Computed values

r2SCAN+rVV10 run on clean (100)-oriented TiN surface, bis(acetylacetonato)dioxomolybdenum adsorbed, 1.78 nm² cell (remark: not checked against measurements; crowded by its periodic images; the adsorbed molecule has a nearly broken bond) finished: non-dissociative adsorption energy (negative if bound) = -5.52 eV
ωB97M-V//r2SCAN+rVV10 run on hydroxylated monoclinic HfO2(-111), with 2.3 terminal OH and 2.3 bridging OH per nm², reaction O-H* + RuO4 → O-RuO3(OH)*, 1.31 nm² cell (remark: r2SCAN+rVV10 missed its lab check on barriers; a lower path may exist; its electronic state is in doubt; the adsorbed and transition states count from slightly different forms of the surface; the reference surface relaxed to a lower form; the surface rearranged as it relaxed) finished: surface reaction barrier starting from the adsorbed state = 1.33 eV
r2SCAN+rVV10 run on bare W(110), reaction Mo(C6H6)2 → C12H11Mo* + H* (by C-H scission) at a full inhibitor layer of butanethiol (bound by BuSH → C4H9S* + ½ H2; 6.1 per nm²), less one molecule per cell,, 1.48 nm² cell (remark: the inhibitors move aside, over an unknown barrier; the reference layer relaxed to a lower form) finished: transition-state C–H distance (reacting atoms) = 1.56 angstrom, transition-state H–W distance (reacting atoms) = 1.86 angstrom, transition-state C–W distance (reacting atoms) = 3.42 angstrom
rev-vdW-DF2//r2SCAN+rVV10 run on a-SiO2 with a surface OH coverage of 4.1 per nm², reaction O-H* + MoCl5 → O-MoCl4* + HCl at a full inhibitor layer of phenol (bound by phenol + OH* → C6H5O* + H2O; 4.1 per nm²), less one molecule per cell,, 1.45 nm² cell (remark: not checked against measurements; one patch of a glass that a learned potential made; the slab has a lower form) finished: ΔE‡ relative to the separated reactants = 1.77 eV, surface reaction barrier starting from the adsorbed state = 2.39 eV, ΔETS, inhibited minus uninhibited surface, each at its best site = 2.08 eV, ΔE, separated reactants → adsorbed products = 1.50 eV, ΔE, separated reactants → separated products = 1.21 eV
optB88-vdW//r2SCAN+rVV10 run on clean (111) facet of Cu, reaction Ru(PhEt)(Et-chd) → Ru(Et-chd)* + PhEt* (Ru(PhEt)(Et-chd) = (1-ethyl-1,4-cyclohexadiene)(ethylbenzene)ruthenium) at a full inhibitor layer of aniline (bound by aniline → C6H6N* + ½ H2; 5.4 per nm²), 1.48 nm² cell (remark: not checked against measurements; a higher saddle may lie on the way; a surface atom is drawn up, over an unknown barrier; from a constrained structure, not a true saddle) finished: ΔE‡ relative to the separated reactants = 1.70 eV, surface reaction barrier starting from the adsorbed state = 2.62 eV, ΔETS, inhibited minus uninhibited surface, each at its best site = 2.03 eV